r²SCAN+rVV10 predicts that HNO3 adsorbed on α-cristobalite SiO2(101) with 4.9 × 10¹⁴ single silanols per cm² (coverage 0.61 per nm², intact) has a minimum H···O distance of the O–H···O hydrogen bonds donated by the adsorbate of 1.60 Å, a largest Δd(O-H) on adsorption of 0.040 Å and a largest Δd(N-O) on adsorption of -0.038 Å.